Compound	Space group	Method	Remark	Magnetic moment per atom [μB per atom]
perovskite calcium ruthenium trioxide	-	DFT-PBE	-	0.4
molybdenum(VI) nitride trichloride	P42nm, #102	rev-vdW-DF2	-	0.0
HoNbRu4Ge2	I41/amd, #141	DFT-PBE	4f moments left out	0.0
LiBe2(BO3)F2	R32, #155	DFT-r2SCAN	-	0.0